crystal & symmetry & theory & calculated bandgap [eV] \\
\hline
NbRb2SBr5 & I4mm, #107 & DFT-HSE06 & 2.2 \\
CsH2PO3 & P21/c & DFT-HSE06 & 7.9 \\